Simulation summary

HCOOH adsorbed on Ru(0001) precovered with 1.3 dmbd per nm², 1.59 nm² cell, dmbd: 2,3-dimethylbutadiene / rev-vdW-DF2 / nearest surface Ru distance from adsorbate O: 2.19 Å / longest O–C bond in the adsorbed species: 1.31 Å / C–H bond length in the adsorbate: 1.10 Å / O–H bond length in the adsorbate: 1.03 Å